Simulation summary

- Li2AgCu2Cl5 (space group #12): DFT (PBEsol) (remark: doubtful: the cell and its end members may not have kept one structure) energy of mixing from Ag3Cu2Cl5 and Li3Cu2Cl5 in the C2/m structure 5.411 meV/atom
- LiAg2Cu2Cl5 (space group Cm): DFT (PBE) (remark: doubtful: the cell and its end members may not have kept one structure) energy of mixing from Ag3Cu2Cl5 and Li3Cu2Cl5 in the C2/m structure 4.648 meV/atom